Calculated properties

Cl6 Cs1 Pt1 Rb1 [F-43m]; HSE06@PBE; calculated E_g (direct) 3.383 eV
Bi1 Cl1 Te1 [P63mc], two-dimensional (2D) nanosheet, number of layers: 3; r2SCAN+rVV10; energy of cleavage 0.33 J m-2